Within Boltzmann equation in r²SCAN, double perovskite La₂MgTiO₆ is found to have an off-diagonal fraction κ_OD/κ_L at 300 K (BTE, r2SCAN) of 12.55 %, a ratio of κ_L in the most conductive direction to that in the least conductive at 300 K (Boltzmann transport, r²SCAN) of 1.26, a lattice thermal conductivity along the least conductive direction at 300 K (BTE, r2SCAN) of 3.84 W/m-K, a mean relative phonon linewidth at 300 K (BTE, r2SCAN) of 2.98 % and a κ_l,avg at T = 300 K (r²SCAN) of 4.31 W/m-K.
Ba6ThO8 [Fm-3m] was studied in Boltzmann equation in r²SCAN, where its off-diagonal fraction κ_OD/κ_L at 300 K (BTE, r2SCAN) equals 23.64 %, its ratio of κ_L in the most conductive direction to that in the least conductive at 300 K (Boltzmann transport, r²SCAN) equals 1.00, its lowest directional κ_L at 300 K (r2SCAN) equals 1.61 W/m-K, its mean relative phonon linewidth at 300 K (BTE, r2SCAN) equals 7.88 % and its orientation-averaged phonon thermal conductivity at 300 K from r²SCAN Boltzmann transport calculations equals 1.61 W/m-K.
AlSiP [R3m] was studied in Boltzmann equation in r²SCAN, where its off-diagonal fraction κ_OD/κ_L at 300 K (BTE, r2SCAN) equals 0.12 %, its ratio of κ_L in the most conductive direction to that in the least conductive at 300 K (Boltzmann transport, r²SCAN) equals 1.31, its lattice thermal conductivity along the least conductive direction at 300 K (BTE, r2SCAN) equals 68.81 W/m-K, its mean relative phonon linewidth at 300 K (BTE, r2SCAN) equals 0.30 %, its orientation-averaged phonon thermal conductivity at 300 K from r²SCAN Boltzmann transport calculations equals 83.01 W/m-K and its average lattice thermal conductivity at 300 K for a grain size of 20 nm (r2SCAN) equals 11.98 W/m-K.
Zn₂Sn₂Sb₃P [C2] was studied in Boltzmann equation in r²SCAN+rVV10, where its off-diagonal fraction κ_OD/κ_L at 300 K (BTE, r2SCAN) equals 1.00 %, its ratio of κ_L in the most conductive direction to that in the least conductive at 300 K (Boltzmann transport, r²SCAN) equals 1.08, its lattice thermal conductivity along the least conductive direction at 300 K (BTE, r2SCAN) equals 10.17 W/m-K, its mean relative phonon linewidth at 300 K (BTE, r2SCAN) equals 0.80 % and its orientation-averaged phonon thermal conductivity at 300 K from r²SCAN Boltzmann transport calculations equals 10.54 W/m-K.